Simulation summary

A surface Ni atom (bonded to 4 Si, and to N of the adsorbate; 0.1 Å above the adsorbate-free surface's top heavy atom) beside intact adsorbed benzotriazole on pristine NiSi(010) in the Pnma setting with b as the smallest lattice parameter (surface concentration Γ = 0.89 nm⁻²) was studied in PBEsol ΔSCF on r2SCAN+rVV10 geometries (remark: its lab check passed, but had no case like this; the thin slab distorts; the surface is metastable, as it has a lower form), where its Ni 2p3/2 binding energy shift relative to the substrate peak equals -0.78 eV.
Within PBEsol, the solute Ru on the (110) surface of Mo [Im-3m] (unreconstructed, with the step along [1-11], on the vicinal (5 4 -1) surface with terraces 11.5 Å wide, one Ru per 8.1 Å of step, with Ru in place of a top-layer Mo atom in the terrace's middle) is found to have a perpendicular distance d$_⊥$ above the bulk-terminated terrace of -0.20 Å and a d$_{min}$(Ru-Mo) of 2.57 Å.
The ligand transfer F* + AlCl(CH3)2 → Cl* + AlF(CH3)2, which hands Cl to a top Ga atom (originally bonded to 3 F and 2 O; already with 2 Cl in place of as many F) on fluorinated β-Ga$_2$O$_3$ (010) surface with an F coverage of 11.6 nm⁻² (1.37 nm² surface cell) was studied in HSE06-D3(BJ)//r2SCAN+rVV10 (remark: r2SCAN+rVV10 missed its lab check on barriers; a higher saddle may lie on the way; the surface is metastable, as it has a lower form), where its E$_a$ from the adsorbed state equals 0.80 eV and its transition state energy with respect to the separated reactants equals -1.34 eV.
The ligand transfer O* + CF4 → O-CF3* + F*, which hands F to a top Al atom (originally bonded to 3 O) on clean (0001) facet of α-Al$_2$O$_3$ (1.37 nm² surface cell) was studied in transition-state theory on RPBE//r2SCAN+rVV10 (remark: not checked against measurements), where its log10 of the gas-surface reaction rate per open site in s⁻¹ at 1 Torr and 150 °C, gas phase as the initial state equals -20.8, its log10 of the gas-surface reaction rate per open site in s⁻¹ at 1 Torr and 250 °C, gas phase as the initial state equals -16.4 and its log10 of the gas-surface reaction rate per open site in s⁻¹ at 1 Torr and 350 °C, gas phase as the initial state equals -13.4.
Within r2SCAN on r2SCAN+rVV10 geometries, a Hf atom (bonded to 4 Cl and H) of intact adsorbed HfCl4 on Si(100)-(2×1), with one H on each dimer atom (coverage 0.85 per nm²) (remark: less sure, as electrons probably drifted into a level that the hole pulls down) is found to have a Bader charge of Hf with the core hole (hole charge included) of 2.28 e and an adsorbate Bader electron gain in the core-hole state (overstates charge transfer) of 0.19.
Within optB88-vdW//rev-vdW-DF2, Me-amd* + N$_2$H$_4$* → HMe-amd* + NH$_2$NH* on the Ru(10-15) surface (HMe-amd: N,N'-dimethylacetamidine, Me-amd: N,N'-dimethylacetamidinate) (remark: the same calculation in rev-vdW-DF2 missed its lab check) is found to have an activation energy relative to the separately adsorbed reactants of 0.93 eV.
the step in which adsorbed NH$_3$ and adsorbed Cl react to give adsorbed NH$_2$ and adsorbed HCl on W(110) was studied in harmonic transition-state theory on r2SCAN+rVV10//rev-vdW-DF2 (remark: the same calculation in rev-vdW-DF2 missed its lab check on barriers; only an estimate, as no saddle converged), where its log10 of the forward rate constant in site⁻¹ s⁻¹ at 200 °C and unit coverages equals -6.6, its log10 of the forward rate constant in site⁻¹ s⁻¹ at 300 °C and unit coverages equals -3.3, its log10 of the forward rate constant in site⁻¹ s⁻¹ at 400 °C and unit coverages equals -1.0 and its common logarithm of the rate constant of the back reaction in s⁻¹ per site, at 300 °C and unit coverages equals 9.5.
MeCHO adsorbed on bare Cu2O(111) (associative (non-dissociative) adsorption at 0.81 nm⁻²) was studied in ωB97M-V//r2SCAN+rVV10 (remark: distant slab atoms move, so it may depend on the cell's size; the surface is metastable, as it has a lower form), where its adsorption energy (negative if bound) equals -1.29 eV.
a single H trapped at an O vacancy in amorphous In–Zn–O with an In:Zn cation ratio of 2:1 (H attached to In (1.88 Å) and a second In (1.95 Å), 2.62 Å from the closest O, charge state q = +1) was studied in r2SCAN (remark: a learned potential made the glass; this method's wavenumbers just missed their lab check), where its harmonic ν$_{max}$ of H equals 1407 cm⁻¹ and its q$_{Bader}$(H) equals -0.45 e.
an interstitial O$_2$ in amorphous InGaZnO_x (In:Ga:Zn = 2:3:1) (net charge 0, triplet molecular O$_2$, not bound to a metal through either O) was studied in r2SCAN (remark: a learned potential made the glass), where its d(O–O) equals 1.216 Å, its highest harmonic LVM wavenumber of the defect in a rigid host equals 1485 cm⁻¹ and its average Bader charge of those O atoms equals -0.09 e.
Within HSE06-D3(BJ)//r2SCAN+rVV10, an inhibitor layer of butanal (bound by butanal + H* → C4H9O*) on hydroxylated m-ZrO$_2$(-111) with 4.5 bridging OH/nm² (1.33 nm² supercell) (remark: r2SCAN+rVV10 missed its lab check on layers' densities and losses) is found to have an areal density at saturation (limit: no sites left, or further molecules bound more than 0.5 eV less strongly than the first) of 3.0 molecules per nm².
a free-standing (001) film of 2 cation layers cut from polar orthorhombic (Pca21) Hf0.5Zr0.5O2 (polar axis c, Hf and Zr in alternate planes, with 1 × (OH⁻ added on the positive face and H⁺ added on the negative face) per 26 Å² cell) was studied in HSE06 on r2SCAN+rVV10 geometries (remark: not checked against measurements; it may have no barrier to the lower form; only metastable), where its surface energy per unit area (mean of both faces, relative to the crystal and free H2O at 0 K) equals 1.08 J m-2 and its E − E$_{ref}$ (ref.: bulk monoclinic P21/c with isolated H$_2$O at 0 K) equals 957.8 meV per cation.
Within transition-state theory on optB88-vdW//r2SCAN+rVV10, SiH3Cl adsorbed on a-Si$_3$N$_4$ with an areal density of 4.3 per nm² for NH$_2$ and 4.3 per nm² for NH (1.16 nm² supercell) (remark: not checked against measurements; one patch of a glass that a learned potential made; the slab has a lower form) is found to have a k$_B$ T² d ln k$_{des}$/dT for molecular desorption at 250 °C of 0.75 eV, a log10(k$_{des}$/s⁻¹) for molecular desorption at 150 °C of 8.0, a log10(k$_{des}$/s⁻¹) for molecular desorption at 250 °C of 9.7, a log10(k$_{des}$/s⁻¹) for molecular desorption at 350 °C of 10.9 and a log10(k$_{des}$/s⁻¹) for molecular desorption at 450 °C of 11.7.
Ta(NH$_3$)F$_5$(ads) on nitrogen-terminated ε-TaN(10-11) was studied in rev-vdW-DF2 (remark: this method missed its lab check; some starts fell apart, so it may be short-lived), where its formation energy ΔE$_f$ with respect to solid tantalum and gaseous HF, NH$_3$ and H$_2$ equals -9.84 eV.
AlMe3 adsorbed on a free monolayer of MoSe2 (coverage 0.66 per nm², intact) was studied in RPBE-D3//r2SCAN+rVV10 (remark: not checked against measurements), where its adsorption energy relative to ½ Al2Me6 equals -0.20 eV.
Within r2SCAN+rVV10 on rev-vdW-DF2 geometries, an ordered monolayer of the phosphonic acid C2H7O3P (R-PO(OH)2 → RPO3H* + ½ H2, R = ethyl) on clean Cu(111) single-crystal surface (grafting density 5.21 molecules/nm², 2 per simulation cell) (remark: this kind of calculation missed its lab check; such changes were mostly too negative) is found to have a work function difference (coated minus uncoated) of -1.28 eV.
Within ωB97X-D3(BJ), the reactant complex of the gas-phase abstraction Ru(C2H5)Cp(CO)2 + Cl → Ru(C2H4)Cp(CO)2 + HCl (doublet) is found to have a S$_{rel}$ (298 K, 1 bar, separated reactants as zero) of -115.2 J/(mol K), an internuclear distance R(Ru–Cl) of the additional bond between the two reactant fragments of 2.71 Å, a Mayer bond order (MBO) of the additional Ru–Cl bond linking the reactants of 0.58, a total Hirshfeld charge of the reactant 1 fragment of 0.35 e and a net spin population (α − β) on the first reactant moiety of 0.74.
Within RPBE, Mg at the coincidence interface of Cu(111) with Ti(0001) (one solute atom per 0.66 nm², matched at 4:3 surface cells, rotated by 30°, Ti strained by -0.6% and -0.6%) (remark: not checked against measurements; an idealized interface, with no sites tried inside the Ti) is found to have a ΔE$_{seg}$ for the most stable segregation site, bulk Cu substitutional reference (negative = attractive) of -0.05 eV.
an extra Ru atom in amorphous Ti37Al27C36 (relaxed from the largest voids, mean over sites) was studied in r2SCAN (remark: not checked against measurements; a learned potential made the glass; the glass settled further at some sites), where its formation energy with μ_Ru = E(bulk Ru) equals -1.00 eV.
Within optB88-vdW//rev-vdW-DF2, the reaction HCO* → CO* + H* on Si-terminated tetragonal MoSi2(112) (remark: the same calculation in rev-vdW-DF2 missed its lab check) is found to have a barrier height from the adsorbed reactant to the transition state of 1.13 eV.
Within PBEsol ΔSCF on r2SCAN+rVV10 geometries, a Cl atom (bonded to Hf, and to Ti of the surface; one of 3 alike) of intact adsorbed HfCl4 on bare, unpassivated (001) surface of the C54 polymorph of TiSi$_2$ (surface concentration Γ = 0.64 nm⁻²) (remark: not checked against measurements; the thin slab distorts; the surface is metastable, as it has a lower form; partly dissociated, with a bond stretched by over 18%) is found to have a ΔBE(Cl 2p3/2) vs. Cl bonded to Hf in HfCl$_4$(g) (adsorbate-free surface work function Φ added) of -3.17 eV.
An O atom (bonded to 3 In and 1 Ga; 3.92 Å from the defect) at interstitial H (charge +1; as a hydroxyl; nearest metals In at 2.6 Å, Ga at 2.6 Å, In at 2.6 Å, Ga at 2.6 Å and In at 2.9 Å) in non-crystalline In–Ga–Zn oxide with [In]:[Ga]:[Zn] = 2:1:1 was studied in HSE06 on r2SCAN geometries (remark: such values missed their lab check; a learned potential made the glass; includes a lasting rearrangement of the glass), where its ¹⁷O NMR quadrupolar coupling parameter C_Q equals -2.33 MHz.
H hopping between interstitial positions in diamond-cubic Ge (path: the lowest for long-range travel, charge +1) was studied in PBEsol (remark: the same calculation in r2SCAN missed its lab check), where its lowest principal component of the activation elastic dipole tensor, transition state minus the orientation average of the ground state (positive if the crystal expands) equals -3.0 eV, its intermediate principal value of the saddle-point elastic dipole tensor relative to the orientation-averaged ground state (positive = expansive) equals -2.5 eV and its ΔP$_{max}$, largest principal elastic dipole of the transition state after subtracting the orientation-averaged ground-state dipole (positive for dilatation of the crystal) equals -1.3 eV.
Within transition-state theory on r2SCAN-D4//PBE0-D3(BJ), the gas-phase reaction Ti(NMe2)3(NEt2) → TiH(NMe2)3 + EtN=CHMe (remark: not checked against measurements) is found to have a lg(k∞/s⁻¹) at T = 200 °C of -7.5, a lg(k∞/s⁻¹) at T = 300 °C of -3.9 and a lg(k∞/s⁻¹) at T = 400 °C of -1.4.